overlayer of (CH₃)₃CN on the Si-terminated hexagonal MoSi₂(101̄1) surface, 1.07 nm² surface supercell | r²SCAN+rVV10//rev-vdW-DF2 (remark: not checked against measurements; the surface itself rearranges; a forced packing, past saturation; may be far too high, as forms that rebuild the surface were set aside) | integral formation energy per adsorbate at 5.6 nm⁻² coverage, vs. CH₄(g), NH₃(g) and H₂(g): 4.12 eV
rutile TiO₂ in P4₂/mnm, tetragonal, vanadium on the Ti site | DFT-r2SCAN | QTAIM charge of the V atom with the defect in the +1 charge state: 2.38 e | QTAIM charge of the V atom with the defect in the 0 charge state: 2.22 e | QTAIM charge of the V atom with the defect in the -1 charge state: 2.01 e | QTAIM charge of the V atom with the defect in the -2 charge state: 1.87 e